Computed values

[r2SCAN with HSE06 band edges] La(CN2)Cl (P21/m), S on N's site, site 2e at 0.12 0.25 0.88, in equilibrium with the phases into which the crystal would decompose: formation energy with Fermi level at valence band top (charge +1) = 0.93 eV, formation energy with Fermi level at valence band top (charge 0) = 4.06 eV, formation energy with Fermi level at valence band top (charge -1) = 6.91 eV